Computed values

r²SCAN+rVV10 predicts that the (010) surface of monoclinic La₃Co₂Ni₄ (C2/m, #12) (5.9-Å-thick slab) has an electron work function of 3.26 eV.
PBEsol predicts that the (101) surface of tetragonal Y₂Sc₄Sn₃O₂ (I4/mmm, #139) (12.8-Å-thick slab) has an electron work function of 2.95 eV.
HSE12s gives a neutral silicon-site vacancy in cubic Ti₄Co₇Si₆ (Im3̄m, #229) (supercell of 34 atoms) a density of electronic states g(E) within roughly 0.4 eV on either side of the Fermi level of 0.298 states/eV per atom.
HSE06 predicts that Al substituting for Ga in AgGaO2 (Pna21) (1 in 8) has a calculated largest energy gap near the Fermi level of 1.935 eV and a calculated E_LUMO − E_HOMO of 1.935 eV. When undoped AgGaO2 (β, cristobalite structure, Pna21) is measured, the band gap is 2.18 eV.
SCAN+rVV10 predicts that iodine at the sulfur position in monoclinic Sc₄InS₂ (P2₁/m, #11) (1 in every 8 substituted) (remark: doubtful: it includes the strain energy of another functional's geometry) has a substitution energy E_sub of 3.68 eV.
r2SCAN predicts that a (110) film of SrCaMgP2 (about 8 Å thick (on the ordered crystal's own axes), with Ba for the outermost Ca) has an electron affinity of 1.36 eV.
r²SCAN+D3(BJ) predicts that silicon at the indium position (site 2 of 2) in In₂Te₅(I) (Cc, #9) (doped with 25% silicon) has a lattice parameter a of 4.534 Å, a lattice constant b of 16.30 Å, a c-axis lattice parameter of 13.40 Å, an average distance from the dopant site to its 4 nearest neighbors of 2.594 Å and a change in average atomic volume of 0.265 %.
HSE12s gives the (11-20) surface of TaVB4 (P6/mmm) (9.1 Å film) a density of electronic states g(E) within roughly 0.2 eV on either side of the Fermi level of 0.256 states/eV per atom.
HSE06 gives orthorhombic BeZn₄Se₃Te₂ (Imm2, #44) a volume per atom of 24.1 Å^3/atom.
r2SCAN gives niobium at the tantalum position in trigonal Ba₃MgTa₂O₉ (P3̄m1, #164) (1 in every 6 substituted) a lattice parameter a of 5.782 Å, a c-axis lattice parameter of 7.103 Å, an average distance from the dopant site to its 6 nearest neighbors of 2.014 Å and a change in average atomic volume of 0.032 %.
HSE06 gives Hf2SnSiO8 (Imm2) a conduction-band effective mass of 0.42 m_e.
r2SCAN gives tetragonal VPt₁₂Pd₃ (P4/mmm, #123) a density of electronic states g(E) within roughly 0.4 eV on either side of the Fermi level of 1.299 states/eV per atom.
PET-OMAD-S (machine-learned potential) predicts that lanthanum at the strontium position in tetragonal Sr₂Pt₃AgAl₄ (P4̄m2, #115) (1 in every 8 substituted) has a substitution energy E_sub of -0.59 eV.
PBEsol predicts that rhombohedral Ni₂CuAl₄ (R3̄m, #166) has a stiffness matrix element C33 of 241.1 GPa, a stiffness matrix element C44 of 56.79 GPa, a Poisson's ratio (Voigt–Reuss–Hill average) of 0.312, a longitudinal acoustic velocity (polycrystalline average) of 6.487 km s⁻¹, an aggregate shear-wave velocity V_S of 3.394 km s⁻¹ and a Debye temperature derived from elastic moduli of 477.4 K.
r2SCAN gives titanium at the vanadium position in tetragonal ZrVGe (I4/mmm, #139) (1 in every 10 substituted) a density of electronic states g(E) within roughly 0.4 eV on either side of the Fermi level of 0.594 states/eV per atom.
AM05 predicts that germanium at the bismuth position (next to 8 Bi and 4 Sr) in tetragonal SrCaBi₆ (P4/mmm, #123) (1 in every 24 substituted) (remark: doubtful) has a density of electronic states g(E) within roughly 0.4 eV on either side of the Fermi level of 0.504 states/eV per atom.
PBEsol gives the (11-20) surface of SrPtAl2 (R-3m) (8.6 Å film) (remark: doubtful) a density of electronic states g(E) within roughly 0.2 eV on either side of the Fermi level of 0.705 states/eV per atom.
HSE06 predicts that a neutral zinc-site vacancy (site 3 of 4) in monoclinic Mg₃IrZn₈ (Cm, #8) (relative to the pure elements, supercell of 36 atoms) (remark: doubtful: it includes the strain energy of another functional's geometry) has a formation energy of -0.07 eV.
r2SCAN predicts that MgAgZn2Se4 (I-42m) has a lattice parameter a of 5.644 Å and a c-axis lattice parameter of 12.25 Å.
PBEsol gives a neutral yttrium-site vacancy in hexagonal Y₃MnAl₃Ge₂ (P6̄2m, #189) (supercell of 27 atoms) (remark: not the ground state) a density of electronic states g(E) within roughly 0.4 eV on either side of the Fermi level of 0.500 states/eV per atom, a DOS spin polarization near E_F of -45.68 % and a maximum site-projected spin moment of 2.814 Bohr magnetons.
HSE06 predicts that the (100) surface of tetragonal BaMg₂Si₂ (I4/mmm, #139) (6.9-Å-thick slab) has a calculated bandgap of 0.00 eV.
r2SCAN gives Co substituting for Mo in MoO3-II (P21/m) (1 in 8) (remark: doubtful: it includes the strain energy of another functional's geometry) a substitution energy E_sub of 7.53 eV.
r²SCAN+rVV10 predicts that a two-dimensional (2D) nanosheet of trigonal SnGeSe₃ (P3̄1m, #162) (1 ML) has a calculated bandgap of 0.00 eV.
HSEsol predicts that the (11-20) surface of Ge4S2SeTe (R3m) (7.8 Å film) (remark: doubtful: it includes the strain energy of another functional's geometry) has a surface energy of 0.25 J/m2.
PBEsol+D3(BJ) predicts that a neutral silicon-site vacancy in tetragonal CaGa₂SiN₄ (I4̄2m, #121) (relative to the pure elements, supercell of 32 atoms) (remark: doubtful: it includes the strain energy of another functional's geometry) has a formation energy of 12.02 eV.
PBEsol gives Nb3Mo3CoAl (R3) a density of electronic states g(E) within roughly 0.4 eV on either side of the Fermi level of 1.048 states/eV per atom, a DOS spin polarization near E_F of 0.92 % and a maximum site-projected spin moment of 1.010 Bohr magnetons.
HSE03 gives silicon at the gallium position (3-fold site) in hexagonal Ba₅Ga₅Sn (P6̄m2, #187) (1 in every 20 substituted) a density of electronic states g(E) within roughly 0.4 eV on either side of the Fermi level of 0.299 states/eV per atom.
PET-MAD-S 1.6 (machine-learned potential) gives Ba6Sr2Mg (Cm) an enthalpy of formation of 0.02 eV per atom.
PBEsol gives silicon at the zinc position in Ti₂ZnN MAX phase (1 in every 8 substituted) a density of electronic states g(E) within roughly 0.4 eV on either side of the Fermi level of 0.492 states/eV per atom.
HSE06 predicts that tellurium at the sulfur position in cubic CdS (F4̄3m, #216) (1 in every 16 substituted) has a calculated largest energy gap near the Fermi level of 1.969 eV and a calculated E_LUMO − E_HOMO of 1.969 eV. When undoped CdS (sphalerite, F-43m) is measured, the band gap is 2.42 eV (298 K).
RPA@r²SCAN predicts that tetragonal InNbO₄ (I4₁/a, #88) has an enthalpy of formation of -2.36 eV per atom.
rVV10 gives monoclinic ZrSnS₂Se₂ (C2/m, #12) (remark: without LO-TO splitting) an ω_max(Γ) of 291 1/cm.